DFT results

YAl3N4 (Cm), Co on Y's site, an ordered alloy / DD-RSH-CAM / shortest Co–N bond length, q = +3 1.82 Å / off-center distance of the Co dopant, charge state +3 0.46 Å / shortest Co–N bond length, q = +1 1.89 Å / off-center distance of the Co dopant, charge state +1 0.10 Å / shortest Co–N bond length, q = 0 1.90 Å / off-center distance of the Co dopant, charge state 0 0.03 Å
cubic BN, cobalt-for-boron substitution / DD-RSH-CAM / shortest Co–N bond length, q = -1 1.82 Å / off-center distance of the Co dopant, charge state -1 0.00 Å
monoclinic GaAl7N8 (Cm, monoclinic), interstitial cobalt, atomically ordered alloy / DD-RSH-CAM / shortest Co–N bond length, q = +2 2.03 Å / shortest Co–N bond length, q = +1 2.10 Å / shortest Co–N bond length, q = -2 1.92 Å
hexagonal GaN, interstitial cobalt / DD-RSH-CAM / shortest Co–N bond length, q = +2 2.03 Å / shortest Co–N bond length, q = +1 2.13 Å
monoclinic ScAl7N8 (Cm, monoclinic), cobalt-for-aluminum substitution, ordered alloy, Wyckoff position 2a, coordinated by 4 N at an average distance of 1.91 Å / r2SCAN / shortest Co–N bond length, q = -2 2.00 Å / off-center distance of the Co dopant, charge state -2 0.22 Å
InAl7N8 (Cm), Co on In's site, an ordered alloy / r2SCAN / shortest Co–N bond length, q = +2 1.80 Å / off-center distance of the Co dopant, charge state +2 0.02 Å / shortest Co–N bond length, q = 0 1.94 Å / off-center distance of the Co dopant, charge state 0 0.01 Å / shortest Co–N bond length, q = -1 2.00 Å / off-center distance of the Co dopant, charge state -1 0.02 Å